DFT results

MgRhF<sub>6</sub> (space group R-3, #148) / r²SCAN / atomic volume 12.2 Å3/atom
Y<sub>4</sub>AlGe<sub>4</sub> (space group C2/m, #12) / r²SCAN / atomic volume 21.9 Å3/atom
ZnMn5S8 (space group F-43m) / r²SCAN (remark: elastically unstable) / ρ 3.81 g/cm3
C<sub>4</sub>H<sub>12</sub>Cl<sub>4</sub>S<sub>2</sub>Zr (space group Cc, #9) / r²SCAN+rVV10 / formation energy per atom -0.63 eV atom⁻¹
Ba<sub>2</sub>(CO<sub>3</sub>)F<sub>2</sub> (space group Pbcn, #60) / r²SCAN / bulk modulus divided by modulus of rigidity 2.52 / longitudinal wave speed c<sub>L</sub> 4.35 km s⁻¹ / shear wave velocity 2.22 km s⁻¹ / average acoustic velocity 2.48 km s⁻¹ / Debye temperature T<sub>D</sub> 293 K / minimum lattice thermal conductivity 0.77 W/(m·K)
MgRh2Sb (space group Fm-3m) / r²SCAN / average Bader volume of Mg 5.1 Å³ / average Bader volume of Rh 19.6 Å³ / average Bader volume of Sb 18.5 Å³
EuCm<sub>3</sub>(PO<sub>4</sub>)<sub>4</sub> (space group Cm, #8) / r²SCAN / distance to the convex hull 9 meV atom⁻¹ / cohesive energy per atom 6.12 eV atom⁻¹ / ρ 6.85 g/cm3 / M<sub>tot</sub> 13 μB per formula unit
Na2Sc3Cl8 (space group Cm) / r²SCAN / computed smallest direct gap 0.78 eV
Bi<sub>2</sub>MgSe<sub>4</sub> (space group R-3m, #166) / r²SCAN+rVV10 / band gap pressure coefficient -121 meV/GPa / computed change in band gap per unit volumetric strain 4.21 eV / computed volume deformation potential of the minimum direct band gap 4.21 eV / bulk modulus −V(∂P/∂V) 34.9 GPa
Ru<sub>2</sub>VGa (space group P4/mmm, #123) / r²SCAN / 11 component of the elastic stiffness tensor in Voigt notation 394 GPa / 12 component of the elastic stiffness tensor in Voigt notation 188 GPa / 13 component of the elastic stiffness tensor in Voigt notation 174 GPa / 33 component of the elastic stiffness tensor in Voigt notation 407 GPa / 44 component of the elastic stiffness tensor in Voigt notation 117 GPa / 66 component of the elastic stiffness tensor in Voigt notation 139 GPa
Ba2IrCu (space group Amm2) / r²SCAN / average Bader volume of Ba 30.1 Å³ / average Bader volume of Ir 34.9 Å³ / average Bader volume of Cu 23.6 Å³
Fr<sub>2</sub>MnI<sub>6</sub> (space group Fm-3m, #225) / r²SCAN+U+rVV10 / volume-normalised absorption cross-section of a small spherical particle in water over 400–700 nm 5.6 μm²/μm³ / volume-normalised absorption cross-section of a small spherical particle in water over 700–1350 nm 17 μm²/μm³
La3Pd2Sn3 (space group Cmcm) / r²SCAN / incompressibility 71 GPa
Sc<sub>2</sub>Ru<sub>3</sub>Sn (space group P-3m1, #164) / r²SCAN / average Bader volume of Sc 9.8 Å³ / average Bader volume of Ru 20.3 Å³ / average Bader volume of Sn 17.0 Å³
Mn<sub>3</sub>FePd<sub>12</sub> (space group P4/mmm, #123) / r²SCAN / plasma energy 5.55 eV / v<sub>F</sub>,rms 4.72 ×10⁵ m/s / bulk resistivity × electron mean free path 9.71 ×10⁻¹⁶ Ω m² / minimum plasma frequency 5.49 eV / ω<sub>p</sub>,max 5.59 eV / ρ<sub>0λ</sub> along the best axis 9.45 ×10⁻¹⁶ Ω m²
ScTiCoRh (space group P4mm, #99) / r²SCAN / unscreened Drude plasma frequency ħω_p 3.44 eV / minimum unscreened plasma energy over polarizations 3.35 eV / lowest plasmon frequency 13.20 eV / solar absorptance α<sub>s</sub> (opaque) 47 % / visible light transmission (VLT) through a 10 nm film 26 % / width of the hyperbolic region 0.00 eV
Cs<sub>2</sub>CaMnF<sub>6</sub> (space group Fm-3m, #225) / r²SCAN+U / EFG V<sub>zz</sub> (Cs) 0.00 ×10²¹ V/m² / EFG V<sub>zz</sub> (Ca) 0.00 ×10²¹ V/m² / EFG V<sub>zz</sub> (Mn) 0.00 ×10²¹ V/m² / EFG V<sub>zz</sub> (F) 4.31 ×10²¹ V/m² / F quadrupolar asymmetry parameter η<sub>Q</sub> 0.00
Sr<sub>2</sub>Pb<sub>2</sub>GdCu<sub>3</sub>O<sub>8</sub> (space group P4/mmm, #123) / r²SCAN+U / distance to the convex hull 13 meV atom⁻¹ / ρ 7.65 g/cm3 / heat of formation with spin-orbit effects included -1.934 eV atom⁻¹
BaPdSnBi (space group Cmcm) / r²SCAN+rVV10 / imaginary part of the interband dielectric function at 3 eV 8.2 / imaginary part of the interband dielectric function at 5 eV 6.7
Ba2ZrSnO6 (space group Fm-3m) / r²SCAN / incompressibility 162 GPa
Sr<sub>3</sub>Rh<sub>4</sub>Pb<sub>13</sub> (space group Pm-3n, #223) / r²SCAN / computed E<sub>gap</sub> 0.00 eV
Fe<sub>6</sub>NiRh<sub>5</sub> (space group Immm, #71) / r²SCAN / magnetic moment on the nickel atom 0.74 Bohr magnetons
Sc<sub>2</sub>CoNi<sub>3</sub> (space group P6<sub>3</sub>/mmc, #194) / r²SCAN / atomic volume 13.6 Å3/atom
Hf<sub>4</sub>Fe<sub>3</sub>Ru (space group P4/mmm, #123) / r²SCAN / resistivity–mean free path product along the worst axis 54.4 ×10⁻¹⁶ Ω m²